Computed values

When a monovacancy (VC) in cubic diamond (C) (net spin 1 μB at charge +1 and 0 μB at charge 0) is calculated with DD-r²SCAN (remark: the spin is unsure; may be a broken-symmetry spin state; such values missed their lab check), the PL FWHM (0 K, electron capture, initial charge +1) is 0.25 eV and the luminescence band width at 0 K for capture of a hole by the defect with charge 0 is 0.25 eV. We ran r²SCAN+rVV10 on an O atom (in Cl2HOSi; bonded to H and Si; accepting an H bond from O, donating an H bond to O) of the adsorbed product of the step O-SiCl3* + H2O → O-SiCl2(OH)* + HCl (earlier: SiCl4 binds at O-H and loses Cl as HCl) on OH-terminated α-cristobalite SiO2(101) bearing 4.9 single Si–OH groups per square nanometer (coverage 0.61 per nm²) (remark: the product may have lower forms) and found that its bonded O–H distance is 0.98 Å, its bonded O–Si distance is 1.62 Å, its H···A hydrogen-bond length (accepted from O) is 1.91 Å, its hydrogen-bond distance from the donated H to the O acceptor is 1.86 Å and its height z (z = 0 at the top heavy atom of the adsorbate-free surface) is 1.3 Å. When a N dopant on an O site (NO) in tetragonal rutile SnO2 (neutral, 1 unpaired electron, 1e20 defects/cm³, averaged over directions) is calculated with HSE06 (partly with r²SCAN force constants) + T-matrix and Boltzmann transport (remark: the same calculation in r2SCAN missed its lab check; leaves out scattering by the defect's spin or reorientation), the lattice thermal conductivity at 300 K with a boundary scattering length of 20 nm is 12.1 W/(m·K), the lattice thermal conductivity at 300 K with a boundary scattering length of 100 nm is 23.4 W/(m·K) and the lattice thermal conductivity at 300 K with a boundary scattering length of 1000 nm is 37.1 W/(m·K). When an In atom (bonded to 6 O; 3.62 Å from the defect) at interstitial H (charge -1; as H on metal; nearest metals Zn at 1.7 Å, In at 1.9 Å, Zn at 2.5 Å, Zn at 3.2 Å and In at 3.3 Å) in amorphous oxide of In and Zn in the atomic ratio 1:1 is calculated with DFT-r2SCAN (remark: such values missed their lab check, which had only other elements; a learned potential made the glass; usually not the lowest form at this charge), the ¹¹⁵In NQCC (C_Q) is 24 MHz and the EFG asymmetry parameter η is 0.73. We ran transition-state theory on rev-vdW-DF2//r²SCAN+rVV10 (no better than guessing on published processes) on the initial uptake of Mo(C6H6)2 after the inhibitor bis(dimethylamino)dimethylsilane (100 Pa; a layer with a one-molecule gap in each cell wherever it stays) on bare TiN(100) versus amorphous SiO2 with 4.1 OH per nm² (precursor at 10 Pa) (remark: this method missed its lab check on sticking probabilities; first steps on ideal surfaces, not a film's selectivity; one patch of a glass that a learned potential made; the slab has a lower form; this approach missed its lab check on selectivity; uptake on SiO2 is rough; uptake on TiN(100) is rough) and found that its orders of magnitude in uptake-rate ratio, TiN(100) over SiO2, at 150 °C is 11.1 and its orders of magnitude in uptake-rate ratio, TiN(100) over SiO2, at 250 °C is 9.2. We ran DFT-r2SCAN on an O atom (bonded to 1 In and 3 Zn; 2.96 Å from the defect) at interstitial H (charge -1; as a hydroxyl; nearest metals Ga at 2.4 Å, Zn at 2.5 Å, Zn at 2.5 Å, In at 2.6 Å and Ga at 2.8 Å) in non-crystalline In–Ga–Zn oxide with [In]:[Ga]:[Zn] = 1:2:1 (remark: not checked against measurements; a learned potential made the glass; metals trap two of the electrons, and in HSE06 such forms are almost never as stable as charge +1; without the cell's charged background, about 0.2 eV higher per unit of positive charge; with the core hole its sign may differ) and found that its initial-state chemical shift of the O 1s binding energy from its mean in the defect-free film is -0.07 eV and its initial-state ΔBE(O 1s) vs. the same atom without the defect is 0.05 eV. We ran DFT-r2SCAN on an O atom (bonded to 1 In and 2 Ga; 2.70 Å from the defect) at an O vacancy holding one H (charge -1; as H on metal; the missing O was bonded to 2 In and 1 Ga; nearest metals In at 1.8 Å, Ga at 2.1 Å, In at 2.4 Å, In at 3.5 Å and Ga at 3.5 Å) in amorphous InGaZnO4 (cooled at 270 K/ps) (remark: such values missed their lab check; a learned potential made the glass; it may ionize in a larger cell; metals trap two of the electrons, and in HSE06 such forms are almost never as stable as charge +1) and found that its nuclear quadrupole coupling constant C_Q of ¹⁷O is 6.24 MHz and its EFG asymmetry parameter η is 0.38. When the gas-phase reaction SiH2(NEt2)2 + HF → SiH2F(NEt2) + HNEt2 is calculated with transition-state theory on PBE0-D3(BJ) (remark: not checked against measurements; the barrier from the reactants' complex may be much higher), the log10(k′/s⁻¹), with k′ the pseudo-first-order rate constant at 100 Pa co-reactant and 200 °C is 1.4, the log10(k′/s⁻¹), with k′ the pseudo-first-order rate constant at 100 Pa co-reactant and 300 °C is 1.5 and the log10(k′/s⁻¹), with k′ the pseudo-first-order rate constant at 100 Pa co-reactant and 400 °C is 1.6.